First-principles data

crystal & symmetry & theory & result & expt. \\
\hline
wurtsalt ZnZrN$_{2}$ & - & r²SCAN+D4 & mass per unit volume 6.29 g/cm^3; decomposition energy ΔE$_{d}$ (compound minus competing phases) -54 meV atom⁻¹ & - \\
antifluorite Be2B & Fm-3m & DFT-r2SCAN & E$_{form}$ 0.05 eV atom⁻¹ & formation enthalpy = -16.7 kcal/mol (298 K) \\